W5N6 (10-13) surface (P63/mcm, no. 193); r2SCAN; E_surf: 2.79 J m-2
Ca2Ni3Si5 (Ibam, no. 72); r2SCAN; mean atomic volume: 15.1 A^3/atom
Pd5Al6 (Immm, no. 71); r2SCAN; mean atomic volume: 14.9 A^3/atom
BiAuCl6 (P-1); r2SCAN+rVV10; net magnetic moment μ: 0.00 μB/atom
CoNi2 (110) surface (Immm, no. 71); RPBE; RPBE ΔE_ads(*H): -0.39 eV; E_ads of CH3 (RPBE): 0.81 eV; RPBE adsorption energy of H relative to that of CH3: -1.20 eV
Sr2Bi2O2S3 (C2/m, no. 12); r2SCAN; net magnetic moment μ: 0.00 μB/atom
Ag2HgGeSe2S2 (Pc); HSE06; calculated bandgap energy: 1.22 eV
MgZr5N6 (131) surface (C2/m, no. 12); the study of adsorption in HSE06 (starting from r2SCAN's structures); H adsorption energy (HSE06): -0.26 eV; S adsorption energy (HSE06): -1.40 eV; ΔΔE_ads(H − S) from HSE06 hybrid DFT: 1.14 eV
Pb2Ti3O8 (C2/m, no. 12), H at an interstitial site (H_i); derived from HSE06, and from the study of a defect (r2SCAN+rVV10, against HSE06's band edges); formation energy of H⁺ with the Fermi level at the H donor level: 1.48 eV
Sr2HfO4 (P42/ncm), (001) surface; r2SCAN; E_vac − E_VBM: 4.35 eV
alpha-Ga4GeO8; HSE06; calculated direct gap E_g^dir: 4.27 eV; density ρ: 5.64 g/cm3; decomposition energy ΔE_d (compound minus competing phases): -5 meV/atom
LiMg15 (P-6m2); r2SCAN; density ρ: 1.72 g/cm3; decomposition energy ΔE_d (compound minus competing phases): 2 meV/atom; atomization energy per atom: 1.71 eV atom⁻¹; DOS(E_F): 0.36 per eV per atom
TiCoRuAl (F-43m); r2SCAN; ΔH_f: -0.74 eV atom⁻¹
Cu2ZnGeTe3S (Cm, no. 8); HSE06; calculated direct gap E_g^dir: 0.70 eV
TiNbSi (Fmmm, no. 69); r2SCAN; mean atomic volume: 15.9 A^3/atom
Cu2SnSe2S (Cc, no. 9); HSE06; calculated bandgap energy: 0.27 eV
NaTaSiO5 (C2/c, no. 15); HSE06; calculated bandgap energy: 5.49 eV
GeSbTe3 (R-3); r2SCAN+rVV10; density ρ: 5.86 g/cm3; decomposition energy ΔE_d (compound minus competing phases): -15 meV/atom; atomization energy per atom: 2.98 eV atom⁻¹
Mg2CdO3 (P-3m1, no. 164), element: H; HSE06; average binding energy E_b of H inserted into the lattice voids: 0.57 eV; volumetric swelling on hydrogen uptake: 52.0 %; calculated bandgap of the H-filled structure: 0.00 eV
Sc3Hf2N4 (C2/m, no. 12), neutral N vacancy (V_N); r2SCAN; change in total supercell magnetisation on introducing a vacancy: 0.00 Bohr magnetons
Ba3NbO6 (110) surface (P1, no. 1); r2SCAN (remark: may be polar); E_surf: 0.59 J m-2
W2Al (001) surface (P42/mnm, no. 136); BEEF-vdW, on RPBE's structures; ΔE_ads of H* (DFT, BEEF-vdW): -0.63 eV
Cu13Ge2 (P-1, no. 2); r2SCAN; bulk elastic modulus: 150 GPa
CsLiTeO4 (I-4, no. 82); r2SCAN; elongation of the equilibrium morphology: 1.04; degree of flatness of the equilibrium particle shape: 1; percentage of total facet area from the dominant form in the equilibrium morphology: 54 %; average surface energy of the equilibrium crystal shape: 0.32 J m-2; energy of formation of a 5 nm nanocrystal: -1.507 eV atom⁻¹; Wulff shape sphericity Ψ: 0.92
CaHoGaO4 (121) surface (Pnma, no. 62); r2SCAN; E_surf: 1.16 J m-2
Sc4GeTe3 (Cmmm, no. 65); r2SCAN; mean atomic volume: 24.5 A^3/atom
mcbirneyite (copper(II) orthovanadate); r2SCAN+U; largest atomic magnetic moment: 0.72 Bohr magnetons; μ_0M: 0.00 T; ferromagnetic stabilization energy relative to the lowest competing magnetic order: -5 meV per magnetic atom
NbBO4 (I41/amd); r2SCAN; net magnetic moment μ: 0.00 μB/atom
Sc4TeS2 (131) surface (Cmcm, no. 63); r2SCAN; E_vac − E_F: 3.21 eV
CuGaOSe (P21/c, no. 14); HSE06; calculated bandgap energy: 1.32 eV
Zn2GeAs4 (Pnma, no. 62); r2SCAN; mean atomic volume: 21.7 A^3/atom
SrNi4Bi12 (Im-3, no. 204); OFR2; density ρ: 10.60 g/cm3; DOS(E_F): 0.53 per eV per atom